DFT results

When the product complex of the gas-phase reaction Ru(EtCp)(dmpd) + SiH(NH2)3 → RuH(dmpd) + Si(NH2)3(cyclo[C(CH2CH3)CHCHCHCH]) (singlet; second reactant: a molecular model of a hydride on nitride; surface modeled: silicon nitride; dmpd: 2,4-dimethylpentadienyl) is calculated with ωB97X-D3(BJ), the distance between the Ru and C atoms whose bond is broken in the reaction is 2.15 Å, the Mayer bond order of the Ru–C bond broken in the reaction is 1.31, the distance between the Si and H atoms whose bond is broken in the reaction is 2.68 Å, the Mayer bond order of the Si–H bond broken in the reaction is 0.03, the Ru-H bond distance (bond that forms during the reaction) is 1.59 Å and the MBO of the Ru–H bond that forms in the reaction is 0.78.
When the product complex of the gas-phase silylation Ru(C2H5)Cp(CO)2 + SiH4 → Ru(C2H5)(SiH3)(CO)2 + CpH (singlet spin state) is calculated with ωB97X-D3(BJ), the distance between the Ru and C atoms whose bond is broken in the reaction is 2.17 Å, the Mayer bond order of the Ru–C bond broken in the reaction is 2.00, the distance between the H and Si atoms whose bond is broken in the reaction is 5.40 Å, the Mayer bond order of the H–Si bond broken in the reaction is 0.00, the Ru-Si bond distance (bond that forms during the reaction) is 2.40 Å and the MBO of the Ru–Si bond that forms in the reaction is 0.74.
When the reactant complex of the gas-phase reaction Ru(C2H5)Cp(CO)2 + Si(OH)4 → Ru(OSi(OH)3)(C2H5)(CO)2 + CpH (singlet; second reactant: a molecular model of a silanol, in a model with no Si-H; surface modeled: silica) is calculated with ωB97X-D3(BJ), the distance between the Ru and C atoms whose bond is broken in the reaction is 2.23 Å, the Mayer bond order of the Ru–C bond broken in the reaction is 1.92, the distance between the H and O atoms whose bond is broken in the reaction is 0.97 Å, the Mayer bond order of the H–O bond broken in the reaction is 0.90, the Ru-O bond distance (bond that forms during the reaction) is 3.58 Å and the MBO of the Ru–O bond that forms in the reaction is 0.00.
We ran ωB97X-D3(BJ) on the gas-phase ligand exchange Ru(MeCp)2 + AlH3 → RuH(MeCp) + AlH2(MeCp) and found that its first reactant's reacting Ru–C bond length is 2.16 Å, its Mayer bond order of the first reactant's reacting ruthenium–carbon bond is 2.42, its q(Ru) (Hirshfeld, reactant 1) is 0.30 e, its internuclear distance of the reacting Al–H bond in the second reactant is 1.59 Å, its MBO(Al–H) for the reacting bond in the second reactant is 0.95 and its Hirshfeld charge at the Al center of the second reactant is 0.49 e.
When the gas-phase reaction Ru(EtCp)(dmpd) + Si(OH)(NH2)3 → Ru(OSi(NH2)3)(EtCp) + Hdmpd (second reactant: a molecular model of a silanol on nitride; surface modeled: silicon nitride; Hdmpd: 2,4-dimethyl-1,3-pentadiene, dmpd: 2,4-dimethylpentadienyl) is calculated with ωB97X-D3(BJ), the first reactant's reacting Ru–C bond length is 2.13 Å, the Mayer bond order of the first reactant's reacting ruthenium–carbon bond is 2.96, the q(Ru) (Hirshfeld, reactant 1) is 0.34 e, the internuclear distance of the reacting H–O bond in the second reactant is 0.96 Å and the MBO(H–O) for the reacting bond in the second reactant is 0.94.
When the product complex of the gas-phase protolysis Ru(EtCp)(dmpd) + N2H4 → Ru(NH2NH)(dmpd) + EtCpH (singlet; EtCpH: 1-ethylcyclopentadiene, dmpd: 2,4-dimethylpentadienyl) is calculated with ωB97X-D3(BJ), the distance between the Ru and C atoms whose bond is broken in the reaction is 2.19 Å, the Mayer bond order of the Ru–C bond broken in the reaction is 1.27, the distance between the H and N atoms whose bond is broken in the reaction is 2.38 Å, the Mayer bond order of the H–N bond broken in the reaction is 0.00, the Ru-N bond distance (bond that forms during the reaction) is 2.04 Å and the MBO of the Ru–N bond that forms in the reaction is 1.25.
We ran ωB97X-D3(BJ) on the gas-phase protolysis Ru(CH3)Cp(CO)2 + CH3OH → Ru(CH3O)Cp(CO)2 + CH4 and found that its first reactant's reacting Ru–C bond length is 2.12 Å, its Mayer bond order of the first reactant's reacting ruthenium–carbon bond is 0.94, its q(Ru) (Hirshfeld, reactant 1) is 0.33 e, its internuclear distance of the reacting H–O bond in the second reactant is 0.96 Å and its MBO(H–O) for the reacting bond in the second reactant is 0.98.
We ran ωB97X-D3(BJ) on the transition state of the gas-phase reaction Ru(EtCp)(dmpd) + C6H5OH → Ru(OC6H5)(dmpd) + EtCpH (singlet path; second reactant: a molecular model of a phenolic hydroxyl; surface modeled: an oxidised carbon mask, or a resist; EtCpH: 1-ethylcyclopentadiene, dmpd: 2,4-dimethylpentadienyl) and found that its d(Ru–C) of the breaking bond is 2.30 Å, its Mayer bond order of the breaking Ru–C bond is 1.01, its d(H–O) of the breaking bond is 1.30 Å, its Mayer bond order of the breaking H–O bond is 0.33, its r(Ru–O) for the bond being formed is 2.16 Å and its Mayer bond order of the forming Ru-O bond is 0.33.
We ran ωB97X-D3(BJ) on the gas-phase protolysis Ru(EtCp)2 + HI → Ru(EtCp)I + EtCpH (EtCpH: 1-ethylcyclopentadiene) and found that its first reactant's reacting Ru–C bond length is 2.16 Å, its Mayer bond order of the first reactant's reacting ruthenium–carbon bond is 2.42, its q(Ru) (Hirshfeld, reactant 1) is 0.30 e, its internuclear distance of the reacting H–I bond in the second reactant is 1.61 Å and its MBO(H–I) for the reacting bond in the second reactant is 0.99.
We ran ωB97X-D3(BJ) on gaseous Ru(CO)2⁺ (doublet, cation of: dicarbonylruthenium) and found that its centre-to-ligand Ru–C distance is 1.870 Å and its C-Ru-C bond angle is 87 °.
When the gas-phase reaction Ru(C2H5)Cp(CO)2 + Si(OH)(OSiH3)3 → RuCp(OH)(CO)2 + Si(OSiH3)3(CH2CH3) (second reactant: a molecular model of a lone silanol; surface modeled: silica) is calculated with ωB97X-D3(BJ), the first reactant's reacting Ru–C bond length is 2.13 Å, the Mayer bond order of the first reactant's reacting ruthenium–carbon bond is 0.91, the q(Ru) (Hirshfeld, reactant 1) is 0.33 e, the internuclear distance of the reacting Si–O bond in the second reactant is 1.63 Å, the MBO(Si–O) for the reacting bond in the second reactant is 1.34 and the Si Hirshfeld charge (reaction site, second reactant) is 0.61 e.
We ran ωB97X-D3(BJ) on the transition state of the gas-phase protolysis Ru(CH3)Cp(CO)2 + CH3OH → Ru(CH3O)Cp(CO)2 + CH4 (along the singlet reaction coordinate) and found that its d(Ru–C) of the breaking bond is 2.35 Å, its Mayer bond order of the breaking Ru–C bond is 0.49, its d(H–O) of the breaking bond is 1.37 Å, its Mayer bond order of the breaking H–O bond is 0.27, its r(Ru–O) for the bond being formed is 2.17 Å and its Mayer bond order of the forming Ru-O bond is 0.39.
When gaseous Ru(CO)4(N2)⁺ (doublet, cation of: tetracarbonyl(dinitrogen)ruthenium) is calculated with ωB97X-D3(BJ), the centre-to-ligand Ru–C distance is 1.997 Å, the centre-to-ligand Ru–N distance is 2.286 Å, the minimum bond angle θ(C–Ru–C) is 90 °, the θ_max(C–Ru–C) is 173 ° and the carbon–ruthenium–nitrogen angle is 94 °.
We ran ωB97X-D3(BJ) on the transition state of the gas-phase protolysis Ru(C2H5)Cp(CO)2 + HN(CH3)2 → Ru(N(CH3)2)Cp(CO)2 + C2H6 (along the singlet reaction coordinate) and found that its d(Ru–C) of the breaking bond is 2.55 Å, its Mayer bond order of the breaking Ru–C bond is 0.42, its d(H–N) of the breaking bond is 1.27 Å, its Mayer bond order of the breaking H–N bond is 0.36, its r(Ru–N) for the bond being formed is 2.09 Å and its Mayer bond order of the forming Ru-N bond is 0.55.
We ran ωB97X-D3(BJ) on the transition state of the gas-phase reaction RuCp2 + SiH(OSiH3)3 → RuHCp + Si(OSiH3)3(cyclo[CHCHCHCHCH]) (singlet path, step 1 of 2; second reactant: a molecular model of a hydride; surface modeled: silica) and found that its distance between the Ru and C atoms whose bond is broken in the reaction is 2.15 Å, its Mayer bond order of the Ru–C bond broken in the reaction is 1.65, its distance between the Si and H atoms whose bond is broken in the reaction is 1.50 Å, its Mayer bond order of the Si–H bond broken in the reaction is 0.75, its Ru-H bond distance (bond that forms during the reaction) is 1.91 Å and its MBO of the Ru–H bond that forms in the reaction is 0.21.
When the transition state of the gas-phase ligand exchange Ru(EtCp)(dmpd) + Al(CH3)3 → Ru(dmpd)(CH3) + Al(EtCp)(CH3)2 (singlet path, step 1 of 2; dmpd: 2,4-dimethylpentadienyl) is calculated with ωB97X-D3(BJ), the distance between the Ru and C atoms whose bond is broken in the reaction is 2.16 Å, the Mayer bond order of the Ru–C bond broken in the reaction is 1.54, the distance between the Al and C atoms whose bond is broken in the reaction is 1.98 Å, the Mayer bond order of the Al–C bond broken in the reaction is 0.97, the Ru-C bond distance (bond that forms during the reaction) is 2.77 Å and the MBO of the Ru–C bond that forms in the reaction is 0.18.
We ran ωB97X-D3(BJ) on gaseous Ru(CO)(PF3)⁺ (doublet, cation of: carbonyl(trifluorophosphine)ruthenium) and found that its distance between Ru and C is 1.856 Å, its distance between Ru and P is 2.160 Å and its carbon–ruthenium–phosphorus angle is 87 °.
When the gas-phase ligand exchange Ru(Me-amd)2(CO)2 + Al(CH3)3 → Ru(Me-amd)(CH3)(CO)2 + Al(Me-amd)(CH3)2 (Me-amd: N,N'-dimethylacetamidinate) is calculated with ωB97X-V, the interatomic distance R(Ru-C) of the newly created bond in the first product is 2.06 Å, the Mayer bond order (MBO) of the newly formed Ru–C bond in the first product is 1.10 and the Hirshfeld charge of Ru in the first product is 0.40 e.
We ran ωB97X-D3(BJ) on the gas-phase reaction RuCp2 + Si(NH2)4 → Ru(NH2)Cp + Si(NH2)3(cyclo[CHCHCHCHCH]) (second reactant: a molecular model of an amino group; surface modeled: silicon nitride) and found that its first reactant's reacting Ru–C bond length is 2.17 Å, its Mayer bond order of the first reactant's reacting ruthenium–carbon bond is 2.44, its q(Ru) (Hirshfeld, reactant 1) is 0.30 e, its internuclear distance of the reacting Si–N bond in the second reactant is 1.72 Å, its MBO(Si–N) for the reacting bond in the second reactant is 1.18 and its Hirshfeld charge at the Si center of the second reactant is 0.46 e.
When gaseous RuMeF3⁺ (doublet, rearranged, cation of: trifluoro(methyl)ruthenium) is calculated with ωB97X-D3(BJ) (remark: a ground state's spin is unsure; lacks the spin-orbit correction), the distance between Ru and C is 3.196 Å and the d_min(Ru–F) is 1.779 Å.
We ran ωB97X-D3(BJ) on the reactant complex of the gas-phase ligand exchange Ru(dmpd)2 + AlH3 → RuH(dmpd) + AlH2(dmpd) (singlet; dmpd: 2,4-dimethylpentadienyl) and found that its distance between the Ru and C atoms whose bond is broken in the reaction is 2.18 Å, its Mayer bond order of the Ru–C bond broken in the reaction is 2.73, its distance between the Al and H atoms whose bond is broken in the reaction is 1.61 Å, its Mayer bond order of the Al–H bond broken in the reaction is 0.91, its Ru-H bond distance (bond that forms during the reaction) is 3.51 Å and its MBO of the Ru–H bond that forms in the reaction is 0.04.
We ran ωB97X-D3(BJ) on the product complex of the gas-phase reaction Ru(dmpd)2 + Si(NH2)4 → Ru(NHSi(NH2)3)(dmpd) + Hdmpd (singlet; second reactant: a molecular model of an amino group; surface modeled: silicon nitride; Hdmpd: 2,4-dimethyl-1,3-pentadiene, dmpd: 2,4-dimethylpentadienyl) and found that its distance between the Ru and C atoms whose bond is broken in the reaction is 2.15 Å, its Mayer bond order of the Ru–C bond broken in the reaction is 2.32, its distance between the H and N atoms whose bond is broken in the reaction is 2.23 Å, its Mayer bond order of the H–N bond broken in the reaction is 0.03, its Ru-N bond distance (bond that forms during the reaction) is 2.09 Å and its MBO of the Ru–N bond that forms in the reaction is 0.63.
We ran ωB97X-D3(BJ) on the gas-phase protolysis Ru(C2H5)Cp(CO)2 + HCOOH → Ru(C2H5)(HCOO)(CO)2 + CpH and found that its first reactant's reacting Ru–C bond length is 2.25 Å, its Mayer bond order of the first reactant's reacting ruthenium–carbon bond is 1.82, its q(Ru) (Hirshfeld, reactant 1) is 0.33 e, its internuclear distance of the reacting H–O bond in the second reactant is 0.97 Å and its MBO(H–O) for the reacting bond in the second reactant is 0.95.
When gaseous Ru(CO)(NH3)⁻ (doublet, anion of: ammine(carbonyl)ruthenium) is calculated with ωB97X-D3(BJ), the distance between Ru and C is 1.783 Å, the distance between Ru and N is 2.204 Å and the carbon–ruthenium–nitrogen angle is 179 °.
When gaseous Ru(CO)4(PEt3) is calculated with PBE0-D3(BJ), the Ru-C bond length (central atom to ligand) is 1.920 Å, the Ru-P bond length (central atom to ligand) is 2.367 Å, the IAO atomic charge at the Ru centre is 0.43 e and the Q_Bader of the central Ru is 0.59 e.
When the transition state of the gas-phase protolysis Ru(CH3)Cp(CO)2 + HI → RuCpI(CO)2 + CH4 (along the singlet reaction coordinate) is calculated with ωB97X-D3(BJ), the d(Ru–C) of the breaking bond is 2.28 Å, the Mayer bond order of the breaking Ru–C bond is 0.67, the d(H–I) of the breaking bond is 2.03 Å, the Mayer bond order of the breaking H–I bond is 0.53, the r(Ru–I) for the bond being formed is 3.72 Å and the Mayer bond order of the forming Ru-I bond is 0.08.
We ran ωB97X-D3(BJ) on gaseous RuMeCl (name: chloro(methyl)ruthenium) (remark: a ground state's spin is unsure) and found that its distance between Ru and C is 2.074 Å, its distance between Ru and Cl is 2.278 Å and its carbon–ruthenium–chlorine angle is 162 °.
When an intermediate of the gas-phase silylation Ru(EtCp)2 + SiH4 → Ru(EtCp)(SiH3) + EtCpH (singlet, whose only reacting bonds are the old Ru-C and the new Ru-Si; EtCpH: 1-ethylcyclopentadiene) is calculated with ωB97X-D3(BJ), the distance between the Ru and C atoms whose bond is broken in the reaction is 2.16 Å, the Mayer bond order of the Ru–C bond broken in the reaction is 2.08, the distance between the H and Si atoms whose bond is broken in the reaction is 2.16 Å, the Mayer bond order of the H–Si bond broken in the reaction is 0.17, the Ru-Si bond distance (bond that forms during the reaction) is 2.34 Å and the MBO of the Ru–Si bond that forms in the reaction is 0.88.
When the gas-phase protolysis Ru(EtCp)(dmpd) + N2H4 → Ru(NH2NH)(dmpd) + EtCpH (EtCpH: 1-ethylcyclopentadiene, dmpd: 2,4-dimethylpentadienyl) is calculated with ωB97X-D3(BJ), the first reactant's reacting Ru–C bond length is 2.18 Å, the Mayer bond order of the first reactant's reacting ruthenium–carbon bond is 2.23, the q(Ru) (Hirshfeld, reactant 1) is 0.34 e, the internuclear distance of the reacting H–N bond in the second reactant is 1.02 Å and the MBO(H–N) for the reacting bond in the second reactant is 0.99.
When gaseous Ru(CO)(PH3)⁻ (doublet, anion of: carbonyl(phosphine)ruthenium) is calculated with ωB97X-D3(BJ), the distance between Ru and C is 1.836 Å, the distance between Ru and P is 2.243 Å and the carbon–ruthenium–phosphorus angle is 150 °.
We ran ωB97X-D3(BJ) on the transition state of the gas-phase protolysis Ru(EtCp)(dmpd) + CH3OH → Ru(CH3O)(EtCp) + Hdmpd (singlet path; Hdmpd: 2,4-dimethyl-1,3-pentadiene, dmpd: 2,4-dimethylpentadienyl) and found that its d(Ru–C) of the breaking bond is 2.11 Å, its Mayer bond order of the breaking Ru–C bond is 1.95, its d(H–O) of the breaking bond is 1.24 Å, its Mayer bond order of the breaking H–O bond is 0.39, its r(Ru–O) for the bond being formed is 2.09 Å and its Mayer bond order of the forming Ru-O bond is 0.41.
We ran ωB97X-D3(BJ) on the gas-phase ligand exchange RuCp2 + Al(CH3)3 → Ru(CH3)Cp + Al(CH3)2Cp and found that its first reactant's reacting Ru–C bond length is 2.17 Å, its Mayer bond order of the first reactant's reacting ruthenium–carbon bond is 2.44, its q(Ru) (Hirshfeld, reactant 1) is 0.30 e, its internuclear distance of the reacting Al–C bond in the second reactant is 1.96 Å, its MBO(Al–C) for the reacting bond in the second reactant is 1.05 and its Hirshfeld charge at the Al center of the second reactant is 0.59 e.